DFT results

Within r2SCAN+rVV10, Cs2KNbBr6 (space group C2/m) is found to have an electron effective mass along b of 2.7 m0, an electron effective mass m* along a direction tilted 11° from the reciprocal axis a* of 3.9 m0 and an electron effective mass at 11° from the c axis of 8.8 m0.
Ba2Ru3O10 (space group C2/m) was studied in r2SCAN, where its electron effective mass along b equals 2.0 m0, its electron effective mass at 12° from the c axis equals 6.8 m0 and its electron effective mass m* along a direction tilted 12° from the reciprocal axis a* equals 18 m0.
Within r2SCAN, baddeleyite-type NbON (space group P21/c) is found to have an electron effective mass m* along a direction tilted 32° from the reciprocal axis a* of 1.1 m0, an electron effective mass along b of 1.5 m0 and an electron effective mass at 32° from the c axis of 1.6 m0.
RbK3Au2As2 (space group Pm) was studied in r2SCAN+rVV10, where its electron effective mass along b equals 0.16 m0, its electron effective mass along a direction 9° from [10−1] equals 0.64 m0 and its electron effective mass along a direction 7° from [101] equals 0.85 m0.
α-MoCl3 was studied in r2SCAN+U+rVV10, where its electron effective mass along a direction 8° from [101] equals 4.3 m0, its electron effective mass along b equals 8.1 m0 and its electron effective mass along a direction 8° from [10−1] equals 20 m0.
Within r2SCAN, Rb2LaReN4 (space group I-4) is found to have a me* in the ab plane of 0.60 m0 and a me*[001] of 1.1 m0.
Al3AsTe3 (space group Cm) was studied in r2SCAN+rVV10, where its electron effective mass at 2° from the c axis equals 0.20 m0, its electron effective mass along b equals 0.48 m0 and its electron effective mass m* along a direction tilted 2° from the reciprocal axis a* equals 0.66 m0.
In2(O2)F6 (space group Fmmm) was studied in r2SCAN+rVV10, where its electron m* (∥ a) equals 0.57 m0, its electron effective mass along b equals 0.59 m0 and its me*[001] equals 1.7 m0.
C26H30Co2N16O6 (space group P-1) was studied in r2SCAN+rVV10, where its electron effective mass me* (14° off the b-axis) equals 6.5 m0 and its me* (2° from [100]) equals 29 m0.
Within r2SCAN+rVV10, Rb2AgBr3Cl (space group Amm2) is found to have a me*[001] of 1.4 m0 and an electron effective mass along b of 3.1 m0.
Within r2SCAN+rVV10, Na2Ru(OH)6 (space group P-3) is found to have a me* in the ab plane of 15 m0 and a me*[001] of 24 m0.
CuSbOS (space group Pbcm) was studied in r2SCAN, where its electron m* (∥ a) equals 0.54 m0, its me*[001] equals 0.62 m0 and its electron effective mass along b equals 0.89 m0.
Within r2SCAN, Rb2MgMnH6 (space group P-3m1) is found to have a me* in the ab plane of 3.8 m0 and a me*[001] of 2.0 m0.
Within r2SCAN+rVV10, Na3Li3HgBr8 (space group R-3m) is found to have a me* in the ab plane of 0.40 m0 and a me*[001] of 0.53 m0.
C4H5ON2Br (space group P-1) was studied in r2SCAN+rVV10, where its me* (19° from [100]) equals 2.3 m0, its electron effective mass at 10° from the c axis equals 7.1 m0 and its effective mass of electrons (5° from the normal to the a–c plane) equals 25 m0.
Within r2SCAN, Cs2S2O6 (space group P63mc) is found to have a me* in the ab plane of 0.65 m0 and a me*[001] of 3.3 m0.